First-principles data

Rb2TlAlF6 (Fm-3m) by DFT-r2SCAN -> Al 3p electron count per atom (filled states) 0.5, occupied Al 3p band centre relative to the VBM -3.96 eV, F 2p electron count per atom (filled states) 5.7, occupied F 2p band centre relative to the VBM -2.75 eV
beta1-K₂ThF₆ by DFT-r2SCAN -> K 3p electron count per atom (filled states) 6.0, occupied K 3p band centre relative to the VBM -9.06 eV, Th 6d electron count per atom (filled states) 1.1, occupied Th 6d band centre relative to the VBM -2.17 eV, Th 5f electron count per atom (filled states) 0.5, occupied Th 5f band centre relative to the VBM -1.33 eV
HfTa₂Rh₅ (Pbam, no. 55) by DFT-r2SCAN -> Hf 5d electron count per atom (filled states) 2.9, Hf 5d-band center vs. EF (occupied states) -3.32 eV, Ta 5d electron count per atom (filled states) 3.7, Ta 5d-band center vs. EF (occupied states) -3.56 eV, Rh 4d electron count per atom (filled states) 8.2, Rh 4d-band center vs. EF (occupied states) -3.35 eV
HfZrZn₂Al (Amm2, no. 38) by DFT-r2SCAN -> Hf 5d electron count per atom (filled states) 3.5, Hf 5d-band center vs. EF (occupied states) -1.91 eV, Zr 4d electron count per atom (filled states) 3.4, Zr 4d-band center vs. EF (occupied states) -1.71 eV, Zn 3d electron count per atom (filled states) 9.9, Zn 3d-band center vs. EF (occupied states) -7.35 eV
CaTaRh (P4/nmm, no. 129) by DFT-r2SCAN -> Ta 5d electron count per atom (filled states) 4.1, Ta 5d-band center vs. EF (occupied states) -2.54 eV, Rh 4d electron count per atom (filled states) 8.3, Rh 4d-band center vs. EF (occupied states) -3.37 eV
Zn2GaAl5 (Cmcm) by DFT-r2SCAN -> Zn 3d electron count per atom (filled states) 9.9, Zn 3d-band center vs. EF (occupied states) -7.97 eV, Ga 4s electron count per atom (filled states) 1.2, Ga 4s-band center vs. EF (occupied states) -6.33 eV, Ga 4p electron count per atom (filled states) 2.5, Ga 4p-band center vs. EF (occupied states) -3.97 eV
Sr₃Al₅ (P6₃/mmc, no. 194) by DFT-r2SCAN -> Al 3p electron count per atom (filled states) 2.6, Al 3p-band center vs. EF (occupied states) -2.23 eV
Tl₃Bi₂InTe₆ (C2/m, no. 12) by r²SCAN+rVV10 -> In 5s electron count per atom (filled states) 1.1, occupied In 5s band centre relative to the VBM -5.95 eV, In 5p electron count per atom (filled states) 1.8, Te 5s electron count per atom (filled states) 1.8, occupied Te 5s band centre relative to the VBM -10.98 eV, Te 5p electron count per atom (filled states) 4.3
W₃Mn (Pm-3n, no. 223) by DFT-r2SCAN -> W 5d electron count per atom (filled states) 5.0, W 5d-band center vs. EF (occupied states) -2.84 eV, Mn 3d electron count per atom (filled states) 5.7, Mn 3d-band center vs. EF (occupied states) -2.45 eV
Au₂InGa₂ (P2₁/m, no. 11) by DFT-r2SCAN -> Ga 4s electron count per atom (filled states) 1.3, Ga 4s-band center vs. EF (occupied states) -6.24 eV, Ga 4p electron count per atom (filled states) 2.1, Ga 4p-band center vs. EF (occupied states) -3.89 eV
EuRh₂Ge₂ (I4/mmm, no. 139) by DFT-r2SCAN -> Eu 5d electron count per atom (filled states) 1.7, Eu 5d-band center vs. EF (occupied states) -3.69 eV, Eu 4f electron count per atom (filled states) 6.8, Eu 4f-band center vs. EF (occupied states) -0.39 eV, Rh 4d electron count per atom (filled states) 8.3, Rh 4d-band center vs. EF (occupied states) -3.04 eV
LaCoGa (C2/m) by DFT-r2SCAN -> Ga 4s electron count per atom (filled states) 1.2, Ga 4s-band center vs. EF (occupied states) -6.44 eV, Ga 4p electron count per atom (filled states) 2.2, Ga 4p-band center vs. EF (occupied states) -2.10 eV